First-principles data

We ran transition-state theory on r²SCAN+rVV10 on the reaction Mo(NtBu)2(NMe2)2 → Mo(NtBu)(NMe2)2* + NtBu* (Mo(NtBu)2(NMe2)2 = bis(tert-butylimido)bis(dimethylamido)molybdenum) at a full inhibitor layer of acetic acid (bound by AcOH → C2H3O2* + ½ H2; 7.4 per nm²) on clean tungsten (110) surface (1.48 nm² cell, gas at 10 Pa) (remark: not checked against measurements; a surface atom is drawn up, over an unknown barrier; from a constrained structure, not a true saddle; with estimated vibrations) and found that its log10 of the prefactor of the reaction from the adsorbed state in s⁻¹ (250 °C) is 9.2 and its log10 of the rate constant of the reaction from the adsorbed state in s⁻¹ (250 °C) is -72.9.

When the reaction Hf(NMe2)4 → HfC8H24N4(H)* (in which the surface's O-H bond parts, with what it took from the surface in brackets; Hf(NMe2)4 = tetrakis(dimethylamido)hafnium) at a full inhibitor layer of 3-hexyne (bound by hexyne + H* → C6H11*; 2.5 per nm²), less one molecule per cell, on a-HfO2 (6.7 OH/nm²) (1.19 nm² cell, gas at 10 Pa) is calculated with transition-state theory on r²SCAN+rVV10 (remark: not checked against measurements; an unconfirmed saddle; one patch of a glass that a learned potential made; with estimated vibrations), the log10 of the prefactor of the reaction from the adsorbed state in s⁻¹ (250 °C) is 9.9 and the log10 of the rate constant of the reaction from the adsorbed state in s⁻¹ (250 °C) is 9.7.

We ran transition-state theory on r²SCAN+rVV10 on the reaction [C2H5O]* + Ru(tmm)(CO)3 → [C2H5O]Ru(tmm)(CO)2* + CO (Ru(tmm)(CO)3 = tricarbonyl(trimethylenemethane)ruthenium) at a full inhibitor layer of ethanol (bound by EtOH → C2H5O* + ½ H2; 5.7 per nm²) on clean ruthenium (0001) surface (1.57 nm² cell, gas at 10 Pa) (remark: not checked against measurements; from a constrained structure, not a true saddle; with estimated vibrations) and found that its log10 of the prefactor of the reaction from the adsorbed state in s⁻¹ (250 °C) is 12.5 and its log10 of the rate constant of the reaction from the adsorbed state in s⁻¹ (250 °C) is -23.3.

When the reaction [C4H7O2]* + Ru(tmm)(CO)3 → [C4H7O2]Ru(tmm)(CO)2* + CO (Ru(tmm)(CO)3 = tricarbonyl(trimethylenemethane)ruthenium) at a full inhibitor layer of butanoic acid (bound by nPrCOOH + OH* → C4H7O2* + H2O; 3.4 per nm²) on a-SiO2 (4.1 OH/nm²) (1.45 nm² cell, gas at 10 Pa) is calculated with transition-state theory on r²SCAN+rVV10 (remark: not checked against measurements; an unconfirmed saddle; one patch of a glass that a learned potential made; the slab has a lower form; with estimated vibrations), the log10 of the prefactor of the reaction from the adsorbed state in s⁻¹ (250 °C) is 11.9 and the log10 of the rate constant of the reaction from the adsorbed state in s⁻¹ (250 °C) is -7.3.

We ran transition-state theory on r²SCAN+rVV10 on the reaction BuSH → SBu* + H* (by S-H scission, on the surface's metal atoms; BuSH = butanethiol) on Cu(100), with half a layer of Cl in fourfold hollows (c(2×2)) (1.01 nm² cell, gas at 10 Pa) (remark: this method missed its lab check on sticking probabilities; other bonds change too; with estimated vibrations) and found that its log10 of the prefactor of the reaction from the adsorbed state in s⁻¹ (250 °C) is 11.0 and its log10 of the rate constant of the reaction from the adsorbed state in s⁻¹ (250 °C) is -3.6.

We ran transition-state theory on r²SCAN+rVV10 on the reaction N-H* + Hf(NMe2)4 → N-Hf(NMe2)3* + HNMe2 (Hf(NMe2)4 = tetrakis(dimethylamido)hafnium) at a full inhibitor layer of butyltrihydroxysilane (bound by Si(nBu)(OH)3 + NH2* → SiC4H11O3* + NH3; 3.4 per nm²) on NH2/NH-terminated amorphous Si3N4 (4.3 NH2/nm², 4.3 NH/nm²) (1.16 nm² cell, gas at 10 Pa) (remark: not checked against measurements; from a constrained structure, not a true saddle; its edge-sharing tetrahedra may be unusually reactive; one patch of a glass that a learned potential made; the slab has a lower form; with estimated vibrations) and found that its log10 of the prefactor of the reaction from the adsorbed state in s⁻¹ (250 °C) is 8.6 and its log10 of the rate constant of the reaction from the adsorbed state in s⁻¹ (250 °C) is -55.9.

When the reaction O-H* + MoO2Cl2 → O-MoOCl2(OH)* at a full inhibitor layer of bis(dimethylamino)dimethylsilane (bound by SiMe2(NMe2)2 + H* → SiC4H12N* + C2H7N; 3.1 per nm²), less one molecule per cell, on a-Ta2O5 (4.7 OH/nm²) (1.27 nm² cell, gas at 10 Pa) is calculated with transition-state theory on r²SCAN+rVV10 (remark: not checked against measurements; one patch of a glass that a learned potential made; other bonds change too; the slab has a lower form; with estimated vibrations), the log10 of the prefactor of the reaction from the adsorbed state in s⁻¹ (400 °C) is 10.8 and the log10 of the rate constant of the reaction from the adsorbed state in s⁻¹ (400 °C) is 8.0.

When the reaction EtSH → SH* + C2H5* (EtSH = ethanethiol) on bare TiN(100) surface (1.16 nm² cell, gas at 10 Pa) is calculated with transition-state theory on r²SCAN+rVV10 (remark: this method missed its lab check on sticking probabilities; a lower path may exist; with estimated vibrations), the log10 of the prefactor of the reaction from the adsorbed state in s⁻¹ (250 °C) is 13.0 and the log10 of the rate constant of the reaction from the adsorbed state in s⁻¹ (250 °C) is 4.7.